Simulation summary

r2SCAN predicts that SnPbSeS (Pmm2) has a distance from tin to the furthest atom in its first coordination sphere of 3.335 Å.
r²SCAN+D3(BJ) gives SnGe5P6 (Cm) (at 1.5 GPa) a distance from tin to the furthest atom in its first coordination sphere of 2.598 Å and a volumetric strain of -3.729 %.
HSE06 predicts that SnTi2Ca2SiO10 (C2) ((010) in-plane biaxial strain of +0.75%) has a distance from tin to the furthest atom in its first coordination sphere of 1.924 Å and a perpendicular strain ε_⊥ along the (010) normal of -0.502 %.
r²SCAN+rVV10 gives Sn2Ge2SSe3 (Pm) ((001) in-plane biaxial strain of +3%) a distance from tin to the furthest atom in its first coordination sphere of 2.757 Å and a perpendicular strain ε_⊥ along the (001) normal of -1.908 %.
r²SCAN+rVV10 predicts that PtSn2S3Se3 (Cm) ((001) in-plane biaxial strain of -1%) has a distance from tin to the furthest atom in its first coordination sphere of 2.685 Å and a perpendicular strain ε_⊥ along the (001) normal of 1.204 %.
PBEsol gives Sn2GePb5 (Pm) (+4.5% biaxial strain in the (001) plane) a distance from tin to the furthest atom in its first coordination sphere of 3.034 Å and a perpendicular strain ε_⊥ along the (001) normal of -3.534 %.
r²SCAN+rVV10 predicts that TiSnO3 (P21/m) ((010) in-plane biaxial strain of -1.2%) has a distance from tin to the furthest atom in its first coordination sphere of 2.252 Å and a perpendicular strain ε_⊥ along the (010) normal of 0.593 %.
r2SCAN gives Sn3HgPb2Se6 (C2/m) (uniaxial strain ε = -2% along [010]) a distance from tin to the furthest atom in its first coordination sphere of 3.482 Å and a mean transverse strain ε_trans of 0.592 %.
r²SCAN+rVV10 predicts that SnSeS4 (P2/m) (at 4 GPa) has a distance from tin to the furthest atom in its first coordination sphere of 2.543 Å and a volumetric strain of -9.134 %.
r2SCAN predicts that Sn3Co2Mn (Cmmm) ((100) in-plane biaxial strain of -1%) has a distance from tin to the furthest atom in its first coordination sphere of 3.189 Å and a perpendicular strain ε_⊥ along the (100) normal of 0.754 %.
HSE06 gives ordered Sn0.25Si0.75 (Pmmn) a distance from tin to the furthest atom in its first coordination sphere of 2.602 Å.
r2SCAN predicts that Sn3Ca2O8 (C2/m) (uniaxial strain ε = +1% along [010]) has a distance from tin to the furthest atom in its first coordination sphere of 2.174 Å and a mean transverse strain ε_trans of -0.306 %.
r2SCAN predicts that SnSi2 (Imma) ((001) in-plane biaxial strain of -1.5%) has a distance from tin to the furthest atom in its first coordination sphere of 2.753 Å and a perpendicular strain ε_⊥ along the (001) normal of 1.288 %.
r2SCAN gives α-SnS (Pnma) a distance from tin to the furthest atom in its first coordination sphere of 2.644 Å.
r2SCAN predicts that BiSn6Au3Sb2 (C2/m) (uniaxial strain ε = -0.75% along [001]) has a distance from tin to the furthest atom in its first coordination sphere of 3.145 Å.
r2SCAN predicts that SnAg5 (C2) ((100) in-plane biaxial strain of -1%) has a distance from tin to the furthest atom in its first coordination sphere of 2.986 Å and a perpendicular strain ε_⊥ along the (100) normal of 1.319 %.